Within ωB97M-V//ωB97X-D3(BJ), gaseous Ga(NH2)(NHtBu)2 (name: amidobis(tert-butylamido)gallium) is found to have a change in the cation's energy on relaxing from the neutral's geometry of -0.46 eV.
gaseous LaEt3 (name: triethyllanthanum) was studied in ωB97M-V//ωB97X-D3(BJ), where its change in the cation's energy on relaxing from the neutral's geometry equals -0.92 eV.